Computed values

Task: estimate the r²SCAN result for orthorhombic PtNi$_2$Ti (Cmcm).
Answer: unscreened intraband plasma energy 2.22 eV, smallest eigenvalue of the unscreened plasma frequency tensor 1.89 eV, energy of the lowest plasmon mode 12.01 eV, solar absorptance of an opaque sample 37 %, visible light transmission (VLT) through a 10 nm film 10 % and energy width ΔE of the hyperbolic window 0.00 eV

Q: What does r2SCAN+rVV10 give for C17H14O6S (P-1)?
A: The density of states effective mass for electrons is 5.2 m_0, the conduction-band effective DOS at 300 K is 3e+20 cm^-3, the CB1–CB2 separation is 0.46 eV, the hole effective mass m$_h$* is 12 m_0, the effective hole mass for density of states calculations is 9.3 m_0 and the N$_V$ (300 K) is 7.1e+20 cm^-3.

Task: estimate the r2SCAN+U result for trigonal MoSrSbO$_6$ (P$\bar{3}$1c).
Answer: compression modulus 97 GPa

Task: estimate the r²SCAN result for cubic CoK$_2$RbH$_6$ (Fm$\bar{3}$m).
Answer: energy above hull (E$_{hull}$) 18 meV atom⁻¹, atomization energy per atom 2.39 eV/atom and mass per unit volume 2.65 g cm⁻³

Task: estimate the r²SCAN result for orthorhombic Mo$_4$N$_3$ (Imm2).
Answer: lightness (L*) 78, CIELAB red-green coordinate a* -1, colour coordinate b* 4 and CIELAB chroma C* 4

Task: estimate the r2SCAN+rVV10 result for tetragonal Eu$_2$CaAsCl$_3$ (P4/mmm).
Answer: heat of formation -2.32 eV/atom

Task: estimate the r²SCAN result for monoclinic PaLaSr$_2$O$_6$ (P2$_1$/c).
Answer: CBM effective mass 28.00 m_0

Q: What does r²SCAN give for NaCuZr2F11 (P-1)?
A: The CBM effective mass is 49.00 m_0.

Task: estimate the r2SCAN+U result for tetragonal VMn$_2$O$_6$ (P4$_2$/mnm).
Answer: V$_{zz}$(Mn) 1.90 ×10²¹ V/m², quadrupole asymmetry parameter for manganese 0.13, modulus of the manganese nuclear quadrupole coupling e²Qq/h 15.2 MHz, highest nuclear quadrupole resonance frequency of manganese 4.53 MHz, V$_{zz}$(V) 8.67 ×10²¹ V/m² and quadrupole asymmetry parameter for vanadium 0.49

Q: What does r²SCAN give for Pt8Au (Immm)?
A: The lightness (L*) is 89, the CIELAB red-green coordinate a* is 0.00, the colour coordinate b* is 4 and the CIELAB chroma C* is 4.

Q: What does HSE06 give for Sc2UO6 (P42/mnm)?
A: The theoretical energy band gap is 3.76 eV.

Task: estimate the r2SCAN+rVV10 result for monoclinic Zn$_2$CdAsI$_3$ (Pm).
Answer: hole mass along the b-axis 0.19 m_0, m$_h$* at 8° from [10$\bar{1}$] 1.9 m_0 and m$_h$* at 3° from [101] 2.2 m_0

Task: estimate the r²SCAN result for tetragonal ZnRh$_2$Sc$_3$ (P4/mmm).
Answer: atomic volume 17.2 Å³/atom

Task: estimate the r²SCAN result for monoclinic MoNdBO$_6$ (P2$_1$/c).
Answer: hole mass along the b-axis 2.0 m_0, hole effective mass at 10 degrees from the crystallographic a direction 8.7 m_0 and hole mass 10° off the ab-plane normal 23 m_0

Q: What does r²SCAN give for ScCu2Si2 (I4/mmm)?
A: The ε$_2$ at 3 eV excluding the intraband (Drude) term is 14 and the ε$_2$ at 5 eV excluding the intraband (Drude) term is 10.

Task: estimate the r²SCAN result for monoclinic SnZnLi$_2$Se$_4$ (Pc).
Answer: dE_g/dP 40.6 meV/GPa, theoretical dE_g/d ln V -1.41 eV, theoretical a$_V$ (lowest direct gap) -1.41 eV and bulk modulus under hydrostatic loading 34.8 GPa

Q: What does r2SCAN shifted to the HSE06 gap give for CeYO2Se (Cm)?
A: The E$_{onset}$ (direct absorption, α = 1/μm) is 3.34 eV, the theoretical optical absorption onset relative to E$_g$ is 0.30 eV, the E$_{onset}$ (direct absorption, α = 10/μm) is 5.46 eV, the direct optical absorption coefficient α at λ = 589 nm is 0.00 per μm and the limiting efficiency of a 0.5-micrometre-thick solar cell based on the direct absorption spectrum is 1.9 %.

Task: estimate the r2SCAN shifted to the HSE06 gap result for Li3PaS4 (P2/c).
Answer: long-wavelength refractive index 2.41, electronic part of the relative permittivity (ε$_{el}$) 5.83, real refractive index (589 nm) 2.61, long-wavelength refractive-index anisotropy 0.104, birefringence value (Δn) at λ = 589 nm 0.135 and reciprocal dispersive power 7.7

Task: estimate the r²SCAN result for hexagonal SnPt$_2$Tb (P6$_3$/mmc) (remark: metallic, and in good metals electrons carry most of the heat).
Answer: Pugh ratio (K/G) 2.66, longitudinal wave velocity 3.94 km s⁻¹, S-wave velocity V$_S$ 1.97 km s⁻¹, mean acoustic wave velocity 2.21 km s⁻¹, Debye temp. 242 K and κ$_{ph}$,min 0.59 W/m-K

Q: What does r²SCAN give for orthorhombic InMgY$_3$ (Cmcm)?
A: The NN Y–In separation is 3.26 Å and the NN Y–Mg separation is 3.26 Å.

Task: estimate the r²SCAN result for TiNbB2 (Amm2).
Answer: V$_{zz}$(Ti) 1.46 ×10²¹ V/m², quadrupole asymmetry parameter for titanium 0.55, modulus of the titanium nuclear quadrupole coupling e²Qq/h 8.72 MHz, highest nuclear quadrupole resonance frequency of titanium 1.81 MHz, V$_{zz}$(Nb) -3.99 ×10²¹ V/m² and quadrupole asymmetry parameter for niobium 0.74

Task: estimate the r2SCAN shifted to the HSE06 gap result for orthorhombic NbTmSr$_2$O$_6$ (Imm2) (remark: 4f levels left out).
Answer: E$_{onset}$ (direct absorption, α = 1/μm) 4.92 eV, theoretical optical absorption onset relative to E$_g$ 0.39 eV, E$_{onset}$ (direct absorption, α = 10/μm) 5.17 eV, direct optical absorption coefficient α at λ = 589 nm 0.00 per μm and limiting efficiency of a 0.5-micrometre-thick solar cell based on the direct absorption spectrum 0.0 %

Task: estimate the r²SCAN result for monoclinic Bi$_4$Pt$_3$Rh (P2/m).
Answer: atomic volume 22.5 Å³/atom

Q: What does r2SCAN+U give for triclinic Cr$_2$AgO$_6$ (P$\bar{1}$)?
A: The energy above hull (E$_{hull}$) is 77 meV atom⁻¹ and the mass per unit volume is 3.80 g cm⁻³.